Cl occupying the oxygen site in a-InGaZnO4 cooled from the melt at 270 K/ps, first coordination shell of the O site before defect formation: Ga 1.87 Å, Zn 2.03 Å, Zn 2.05 Å, In 2.26 Å
functional: HISS
remark: a learned potential made the glass; not checked against measurements; one site in one model; includes a lasting rearrangement of the glass
(+1/−1) level's depth below the conduction band minimum: -0.03 eV